## Ga3Ge2As3 [I213]
hybrid DFT (HSE06) results
theoretical E_gap: 0.17 eV

## V2Se9 [C2/c]
hybrid DFT (HSE06) results
theoretical E_gap: 1.63 eV

## GdIn17As6Se36 [P1]
hybrid DFT (HSE06) results
theoretical E_gap: 1.14 eV

## AgGeTeO6 [C2]
DFT (r2SCAN) results
theoretical E_gap: 0.60 eV